Simulation summary

DFT-PBEsol predicts that VTa2NbC4 (vanadium tantalum niobium carbide) (space group R3m, rhombohedral) (remark: without LO-TO splitting) has a highest phonon wavenumber at q = 0 (without LO–TO splitting) of 693 cm^-1.

DFT-PBEsol gives Ti2TaNbC3 (titanium tantalum niobium carbide) (space group R3m, rhombohedral) (remark: without LO-TO splitting) a highest phonon wavenumber at q = 0 (without LO–TO splitting) of 691 cm^-1.

DFT-PBEsol gives the Ca-La compound Ca4La (space group R-3m, rhombohedral) (remark: without LO-TO splitting) a highest phonon wavenumber at q = 0 (without LO–TO splitting) of 154 cm^-1.

PET-OMat-S (machine-learned potential) predicts that ZrCo4P2 (zirconium cobalt phosphide) (space group P4_2/mnm, tetragonal) (remark: without LO-TO splitting) has a highest phonon wavenumber at q = 0 (without LO–TO splitting) of 398 cm^-1.

PET-OMat-S (machine-learned potential) gives the Co-Ni-Cu compound CoNi3Cu2 (space group Pmn2_1, orthorhombic) (remark: without LO-TO splitting) a highest phonon wavenumber at q = 0 (without LO–TO splitting) of 287 cm^-1.

DFT-PBEsol gives Cu2MgSSe3Si (space group Cm, monoclinic) (remark: without LO-TO splitting) a highest phonon wavenumber at q = 0 (without LO–TO splitting) of 458 cm^-1.

DFT-PBEsol predicts that MnPdS2 (space group R-3m) (remark: doubtful: it relaxed to a cell whose proportions differ from the given one's by over 8%; without LO-TO splitting) has a highest phonon wavenumber at q = 0 (without LO–TO splitting) of 442 cm^-1.

DFT-PBEsol predicts that the Ti-Mo-Bi compound Ti4MoBi (space group C2/m, monoclinic) (remark: without LO-TO splitting) has a highest phonon wavenumber at q = 0 (without LO–TO splitting) of 306 cm^-1.